{"formula": "orthorhombic Al2CaSr5O8F2", "sg": "Fmm2", "xc": "r²SCAN", "density ρ [g/cc]": 4.68, "formation energy with respect to competing phases [meV per atom]": 9, "cohesive energy of the solid [eV atom⁻¹]": 5.74}
{"formula": "orthorhombic KAs", "sg": "P2_12_12_1", "xc": "r²SCAN", "density ρ [g/cc]": 3.02, "formation energy with respect to competing phases [meV per atom]": -24, "cohesive energy of the solid [eV atom⁻¹]": 2.45}
{"formula": "monoclinic TiHf7Sr8N16", "sg": "C2/m", "xc": "r²SCANh", "density ρ [g/cc]": 8.21, "formation energy with respect to competing phases [meV per atom]": 55}
{"formula": "BiGa7Se20", "sg": "Cm", "xc": "rev-vdW-DF2", "density ρ [g/cc]": 5.22, "formation energy with respect to competing phases [meV per atom]": 49}
{"formula": "orthorhombic TiY2O5", "xc": "PBEsol", "density ρ [g/cc]": 4.82, "formation energy with respect to competing phases [meV per atom]": -17}
{"formula": "cubic Bi3La4", "sg": "I-43d", "xc": "r²SCAN+rVV10", "density ρ [g/cc]": 8.19, "formation energy with respect to competing phases [meV per atom]": 17, "cohesive energy of the solid [eV atom⁻¹]": 4.64, "density of states at the Fermi level [per eV per atom]": 0.68}
{"formula": "monoclinic AlIn2P3", "sg": "Cc", "xc": "r²SCAN+rVV10", "density ρ [g/cc]": 4.10, "formation energy with respect to competing phases [meV per atom]": 3, "cohesive energy of the solid [eV atom⁻¹]": 3.76}
{"formula": "hexagonal Co3Zn2O8", "sg": "P6_3mc", "xc": "r²SCAN", "density ρ [g/cc]": 5.70, "formation energy with respect to competing phases [meV per atom]": 47, "cohesive energy of the solid [eV atom⁻¹]": 4.36}
{"formula": "monoclinic WNiO4", "xc": "r²SCAN+rVV10", "density ρ [g/cc]": 8.09, "formation energy with respect to competing phases [meV per atom]": -74}
{"formula": "cubic U3SrK4O12", "sg": "Im-3m", "xc": "r²SCAN", "density ρ [g/cc]": 5.80, "formation energy with respect to competing phases [meV per atom]": -9, "cohesive energy of the solid [eV atom⁻¹]": 5.82}
{"formula": "monoclinic Cs3Se2H", "sg": "P2_1/c", "xc": "r²SCAN+rVV10", "density ρ [g/cc]": 4.21, "formation energy with respect to competing phases [meV per atom]": 52, "cohesive energy of the solid [eV atom⁻¹]": 2.73}
{"formula": "orthorhombic AgY3N", "sg": "Cmcm", "xc": "r²SCAN", "density ρ [g/cc]": 5.88, "formation energy with respect to competing phases [meV per atom]": 53, "cohesive energy of the solid [eV atom⁻¹]": 4.87, "density of states at the Fermi level [per eV per atom]": 0.47}
{"formula": "monoclinic BiCd", "sg": "C2/m", "xc": "r²SCAN+D4", "density ρ [g/cc]": 9.28, "density of states at the Fermi level [per eV per atom]": 0.26}
{"formula": "orthorhombic IrLa4Te3", "sg": "Cmmm", "xc": "r²SCAN+rVV10", "density ρ [g/cc]": 7.18, "formation energy with respect to competing phases [meV per atom]": 33, "cohesive energy of the solid [eV atom⁻¹]": 5.56, "density of states at the Fermi level [per eV per atom]": 0.76}
{"formula": "monoclinic ZnCd2Hg2Te5", "sg": "C2", "xc": "r²SCAN+rVV10", "density ρ [g/cc]": 6.65, "formation energy with respect to competing phases [meV per atom]": 5, "cohesive energy of the solid [eV atom⁻¹]": 2.21}
{"formula": "orthorhombic Nb2BC", "sg": "Cmcm", "xc": "r²SCAN+rVV10", "density ρ [g/cc]": 7.56, "formation energy with respect to competing phases [meV per atom]": 34, "cohesive energy of the solid [eV atom⁻¹]": 7.64, "density of states at the Fermi level [per eV per atom]": 0.34}